DFT results

PET-OMat-S (machine-learned potential) predicts that a neutral S vacancy (next to 1 Cd and 3 Zn) in Cd$_{2}$Zn$_{3}$S$_{3}$Se$_{2}$ in Cm, #8 (30 atoms per supercell, pure elements as reference) has a ΔE$_{f}$ of 2.9 eV.
PET-OMAD-S (machine-learned potential) predicts that a neutral Ge vacancy in Hf$_{4}$GeSi in I422, #97 (24 atoms per supercell, pure elements as reference) has a ΔE$_{f}$ of 3.3 eV.
BEEF-vdW predicts that a neutral Cu vacancy (site 1 of 2) in AuCu$_{3}$ in I4/mmm, #139 (Cu-rich case, periodic cell with 32 atoms) (remark: doubtful: it includes the strain energy of another functional's geometry) has a ΔE$_{f}$ of 0.5 eV.
PET-OMat-S (machine-learned potential) gives neutral interstitial Ti in BaTiAs$_{2}$O$_{8}$ in P$\bar{3}$, #147 (36 atoms per supercell, pure elements as reference) a ΔE$_{f}$ of -3.0 eV.
MS-PBEl predicts that a neutral Sn vacancy (next to 4 Mg and 8 Sn) in MgSn$_{2}$ in R32, #155 (Sn-rich case, periodic cell with 24 atoms) (remark: doubtful: it includes the strain energy of another functional's geometry) has a ΔE$_{f}$ of 0.4 eV.
TPSS predicts that a neutral As vacancy (site 2 of 7) in Ga$_{2}$Al$_{5}$As$_{7}$ in R3m, #160 (42 atoms per supercell, pure elements as reference) (remark: doubtful: it includes the strain energy of another functional's geometry) has a ΔE$_{f}$ of 3.1 eV.
WC gives a neutral H interstitial in Cs$_{3}$SO$_{4}$F in P$\bar{4}$3m, #215 (36 atoms per supercell, pure elements as reference) (remark: doubtful: it includes the strain energy of another functional's geometry) a ΔE$_{f}$ of 2.3 eV.
r2SCAN gives a neutral Te vacancy (next to 4 Tl and 2 Zr) in Tl$_{4}$ZrTe$_{4}$ in C2/m, #12 (27 atoms per supercell, pure elements as reference) a ΔE$_{f}$ of 2.3 eV.
PBEsol predicts that neutral Zn on the In site (site 1 of 2) in ZnIn$_{2}$SnO$_{6}$ in R3, #146 (40 atoms per supercell, pure elements as reference) has a ΔE$_{f}$ of 2.4 eV.
PBEsol gives neutral Hg on the Cd site (site 1 of 2) in Cd$_{3}$HgSe$_{4}$ in Pmc2$_{1}$, #26 (32 atoms per supercell, pure elements as reference) a ΔE$_{f}$ of 0.7 eV.
r2SCAN predicts that a neutral Ta vacancy in MgTaIr2 in P4/mmm (32-atom cell, from the pure elements) has a ΔE$_{f}$ of 2.0 eV.
PET-OMat-S (machine-learned potential) predicts that a neutral Zn vacancy (site 1 of 2) in Cd$_{2}$HgZn$_{2}$S$_{5}$ in Cm, #8 (30 atoms per supercell, pure elements as reference) has a ΔE$_{f}$ of 4.0 eV.
MACE-MPA-0 (machine-learned potential) gives a neutral As vacancy (site 5 of 5) in Ga$_{3}$Al$_{3}$As$_{5}$Sb in Pm, #6 (24 atoms per supercell, pure elements as reference) a ΔE$_{f}$ of 3.3 eV.
r2SCAN gives a neutral Ge vacancy (site 2 of 3) in Sn3Si4Ge7 in R3 (28-atom cell, from the pure elements) (remark: doubtful: a label or description may not fit the structure that was computed) a ΔE$_{f}$ of 3.1 eV.
MS2 gives a neutral Sn vacancy in Si$_{2}$GeSn in I2$_{1}$2$_{1}$2$_{1}$, #24 (32 atoms per supercell, pure elements as reference) (remark: doubtful: it includes the strain energy of another functional's geometry) a ΔE$_{f}$ of 3.5 eV.
PET-OMat-S (machine-learned potential) gives a neutral Cs vacancy in CsGaSe$_{2}$ in C2/c, #15 (32 atoms per supercell, pure elements as reference) a ΔE$_{f}$ of 2.7 eV.
HSE06 predicts that a neutral O interstitial in ZrRh$_{3}$Ge$_{2}$ in P6$_{3}$/mmc, #194 (36 atoms per supercell, pure elements as reference) (remark: doubtful: it includes the strain energy of another functional's geometry) has a ΔE$_{f}$ of -1.3 eV.
PBEsol gives neutral interstitial Cu in SrCuNiF$_{6}$ in C2, #5 (27 atoms per supercell, pure elements as reference) a ΔE$_{f}$ of 1.4 eV.
AM05 predicts that a neutral S vacancy in Hg6S2Se3Te in P-4m2 (24-atom cell, from the pure elements) (remark: doubtful: it includes the strain energy of another functional's geometry) has a ΔE$_{f}$ of 1.0 eV.
r2SCAN+rVV10 predicts that a neutral Fe vacancy (14-fold site) in TiTa$_{2}$Fe$_{3}$ in P4/mmm, #123 (24 atoms per supercell, pure elements as reference) (remark: doubtful) has a ΔE$_{f}$ of 1.9 eV.
PET-OMat-S (machine-learned potential) predicts that a neutral Ti vacancy (site 2 of 2) in Ti$_{2}$IrO$_{5}$ in C2/m, #12 (48 atoms per supercell, pure elements as reference) has a ΔE$_{f}$ of 2.1 eV.
r2SCAN+rVV10 predicts that a neutral H interstitial in WPt2Ni2 in C2/m (30-atom cell, from the pure elements) has a ΔE$_{f}$ of 0.3 eV.
SevenNet-l3i5 (machine-learned potential) predicts that neutral Si on the Cu site (site 3 of 5) in pentacopper silicide in Cm, #8 (Cu-rich case, periodic cell with 36 atoms) has a ΔE$_{f}$ of 0.1 eV.
r2SCAN+rVV10 predicts that a neutral Ni vacancy (next to 2 Ge and 10 Ni) in Ni$_{8}$Ge in I4/mmm, #139 (Ge-rich case, periodic cell with 27 atoms) (remark: doubtful: it includes the strain energy of another functional's geometry) has a ΔE$_{f}$ of 1.2 eV.
MACE-MPA-0 (machine-learned potential) predicts that a neutral Ti vacancy in KLaTi2O6 in P4/mmm (40-atom cell, from the pure elements) has a ΔE$_{f}$ of 14.0 eV.
PET-OMat-S (machine-learned potential) gives a neutral Ge vacancy (next to 1 Ge, 4 Si and 5 W) in W$_{3}$MoGe$_{4}$Si$_{4}$ in P4mm, #99 (48 atoms per supercell, pure elements as reference) a ΔE$_{f}$ of 1.7 eV.
HSE06+D3(BJ) gives a neutral H interstitial in Hf3S4Te2 in P-3m1 (36-atom cell, from the pure elements) (remark: doubtful: it includes the strain energy of another functional's geometry) a ΔE$_{f}$ of 1.0 eV.
PBEsol predicts that a neutral Ga vacancy (next to 1 N) in Ga$_{2}$NAs in Cm, #8 (32 atoms per supercell, pure elements as reference) has a ΔE$_{f}$ of 1.2 eV.
PBEsol predicts that a neutral Sn vacancy (site 2 of 3) in Sn$_{3}$Ge$_{8}$C$_{3}$ in Cm, #8 (42 atoms per supercell, pure elements as reference) has a ΔE$_{f}$ of 0.9 eV.
PET-OMAD-S (machine-learned potential) predicts that neutral Ti on the Si site (next to 4 Mo, 2 Si and 4 Ti) in Ti$_{2}$Mo$_{4}$Si$_{5}$ in C2/c, #15 (44 atoms per supercell, pure elements as reference) has a ΔE$_{f}$ of 1.8 eV.
AM05 predicts that a neutral P vacancy in AgHgPS4 in Pc (28-atom cell, from the pure elements) (remark: doubtful: it includes the strain energy of another functional's geometry) has a ΔE$_{f}$ of 3.1 eV.
PET-OMat-S (machine-learned potential) gives a neutral Sb vacancy (next to 3 Al and 1 Ga) in Ga$_{3}$AlP$_{2}$Sb$_{2}$ in P3m1, #156 (32 atoms per supercell, pure elements as reference) a ΔE$_{f}$ of 2.3 eV.